{"formula": "NiV2Se4 (010)", "sg": "C2/m", "case": "film 5.0 angstroms in thickness", "xc": "r2SCAN+rVV10", "work function Φ [eV]": 5.20}